crystal; symmetry; theory; result
IrRuLaB2; I-4m2, #119; vdW-DF; DOS near E_F (about ±0.2 eV) 0.282 states/eV per atom
ordered Mg0.8Zn0.2Se; I4/m, #87; DFT (LDA); calculated band gap 0.85 eV